First-principles data

intermetallic HfRuPtCu [Pmmm] / r2SCAN / sizes of spin moments (with spin-orbit coupling, Ru) 0.35 μB / net spin moment (with spin-orbit coupling) 0.40 μB per formula unit
intermetallic VMnPtGa [F-43m] / r2SCAN / sizes of spin moments (with spin-orbit coupling, V) 2.27 μB / sizes of spin moments (with spin-orbit coupling, Mn) 3.65 μB / net spin moment (with spin-orbit coupling) 1.18 μB per formula unit